Computed values

rev-vdW-DF2 run on loss of one H atom from adsorbed SiH₃Br to the surface, forming SiH₂Br* and H*, on Si-terminated NbSi₂(101̄2) (remark: it probably has a faster way to split) finished: Si-H distance in the transition state (breaking bond) = 1.89 Å, magnitude of the transition state's imaginary frequency (rigid slab) = 263 cm-1, net Bader charge on the adsorbate in the transition state = -0.64 e
rev-vdW-DF2 run on the reaction SiHN(CH3)2* → SiN(CH3)2* + H* on Si-terminated Mo3Si(110) finished: Si-H distance in the transition state (breaking bond) = 2.46 Å, magnitude of the transition state's imaginary frequency (rigid slab) = 416 cm-1, net Bader charge on the adsorbate in the transition state = -0.22 e, zero-point correction to the forward barrier = -0.08 eV
rev-vdW-DF2 run on reaction SiH2OC(CH3)(CHC(CH3)(O))* → SiHOC(CH3)(CHC(CH3)(O))* + H* on Ni/Si-terminated NiSi(010) (axes b < a < c) finished: Si-H distance in the transition state (breaking bond) = 2.34 Å, magnitude of the transition state's imaginary frequency (rigid slab) = 435 cm-1, net Bader charge on the adsorbate in the transition state = -1.81 e, zero-point correction to the forward barrier = -0.06 eV
rev-vdW-DF2 run on elementary step SiH₄(ads) + Cl(ads) → SiH₃(ads) + HCl(ads) on C54-TiSi₂(111) with Si termination finished: Si-H distance in the transition state (breaking bond) = 1.95 Å, H-Cl distance in the transition state (forming bond) = 1.56 Å, magnitude of the transition state's imaginary frequency (rigid slab) = 778 cm-1, net Bader charge on the adsorbate in the transition state = -0.54 e, zero-point correction to the forward barrier = -0.11 eV
rev-vdW-DF2 run on the reaction SiH4* + Cl* → SiH3* + HCl* on Co/Si-terminated CoSi(100) precovered with 8.5 Cl per nm², 1.17 nm² cell (remark: the barrier may be too high, as the path starts above the reactants' lowest state; the surface itself rearranges; the layer rearranges into a higher form than its reference, and a lower one may exist) finished: Si-H distance in the transition state (breaking bond) = 2.19 Å, H-Cl distance in the transition state (forming bond) = 1.43 Å, magnitude of the transition state's imaginary frequency (rigid slab) = 88 cm-1, net Bader charge on the adsorbate in the transition state = 0.00 e, zero-point correction to the forward barrier = -0.03 eV
rev-vdW-DF2 run on reaction SiH4* + Cl* → SiH3* + HCl* on Mo/Si-terminated tetragonal MoSi2(110) finished: Si-H distance in the transition state (breaking bond) = 2.38 Å, H-Cl distance in the transition state (forming bond) = 1.34 Å, magnitude of the transition state's imaginary frequency (rigid slab) = 80 cm-1, net Bader charge on the adsorbate in the transition state = -0.35 e, zero-point correction to the forward barrier = 0.02 eV
rev-vdW-DF2 run on the reaction SiH2F2* → SiHF2* + H* on Mo(110) (remark: it probably has a faster way to split) finished: Si-H distance in the transition state (breaking bond) = 1.92 Å, magnitude of the transition state's imaginary frequency (rigid slab) = 346 cm-1, net Bader charge on the adsorbate in the transition state = -0.80 e, zero-point correction to the forward barrier = -0.04 eV
rev-vdW-DF2 run on the reaction SiHF2* → SiF2* + H* on Ni-terminated δ-Ni2Si(100) (axes b < a < c) finished: Si-H distance in the transition state (breaking bond) = 2.73 Å, magnitude of the transition state's imaginary frequency (rigid slab) = 325 cm-1, net Bader charge on the adsorbate in the transition state = 0.04 e, zero-point correction to the forward barrier = -0.07 eV
rev-vdW-DF2 run on *SiH₂Br₂ → *SiHBr₂ + *H on t-WSi₂(112) (tetragonal phase, Si-terminated) finished: Si-H distance in the transition state (breaking bond) = 1.66 Å, magnitude of the transition state's imaginary frequency (rigid slab) = 165 cm-1, net Bader charge on the adsorbate in the transition state = -0.28 e, zero-point correction to the forward barrier = -0.06 eV
rev-vdW-DF2 run on splitting of adsorbed SiH₂ into adsorbed SiH and one hydrogen adatom on the silicon-terminated (210) face of TiSi (axis lengths b < c < a) finished: Si-H distance in the transition state (breaking bond) = 2.12 Å, magnitude of the transition state's imaginary frequency (rigid slab) = 561 cm-1, net Bader charge on the adsorbate in the transition state = -0.69 e, zero-point correction to the forward barrier = -0.10 eV
rev-vdW-DF2 run on conversion of surface-bound SiH₂OC(CH₃)(CHC(CH₃)(O)) to surface-bound SiHOC(CH₃)(CHC(CH₃)(O)) plus one H adatom on the silicon-terminated (011) face of IrSi (b the shortest axis, c the longest) finished: Si-H distance in the transition state (breaking bond) = 2.50 Å, magnitude of the transition state's imaginary frequency (rigid slab) = 336 cm-1, net Bader charge on the adsorbate in the transition state = -0.61 e, zero-point correction to the forward barrier = -0.05 eV
rev-vdW-DF2 run on elementary step SiHCl* + * → SiCl* + H* on Ru(0001) finished: Si-H distance in the transition state (breaking bond) = 2.19 Å, magnitude of the transition state's imaginary frequency (rigid slab) = 270 cm-1, net Bader charge on the adsorbate in the transition state = 0.28 e